{"compound": "SiMe2(NMe2)2 adsorbed on bare Al(111)", "system": "coverage 0.91 per nm², intact", "method": "r²SCAN+rVV10", "ΔΦ [eV]": -1.45}
{"compound": "N(CH3)2 adsorbed on Al-terminated γ-TiAl(110) precovered with 8.8 C per nm²", "system": "1.37 nm² cell", "method": "rev-vdW-DF2", "remark": "the surface itself rearranges; the layer rearranges into a lower form than its reference; an adsorbed state may be short-lived; may include a further rebuilding of the surface; the layer is metastable", "Δφ on adsorption [eV]": -0.58, "highest harmonic vibrational frequency of the adsorbate [cm-1]": 2998}
{"compound": "Al(N(CH3)2)3 adsorbed on Al-terminated θ-CuAl2(001) precovered with 2.2 dmap per nm²", "system": "1.83 nm² cell, dmap: 1-dimethylamino-2-propoxide", "method": "rev-vdW-DF2", "remark": "the layer rearranges into a higher form than its reference, and a lower one may exist", "Δφ on adsorption [eV]": 0.20, "highest harmonic vibrational frequency of the adsorbate [cm-1]": 3069}
{"compound": "Si(OEt)4 adsorbed on bare Ti(0001)", "system": "undissociated, 0.84 molecules/nm²", "method": "r²SCAN+rVV10", "remark": "the slab's magnetism is unchecked; the slab's magnetism is probably much exaggerated; at best metastable, as a reacted form is lower in r2SCAN+rVV10", "ΔΦ [eV]": -1.32, "absolute value of the Hirshfeld magnetic moment on the adsorbate [μ_B]": 0.64}